When O adatom on free-standing monolayer 2H-WSe2 is calculated with HSE06 (remark: the same atoms are lower as another defect; not checked against measurements), the neutral-state formation energy with gaseous O2 as the reference phase is 0.67 eV.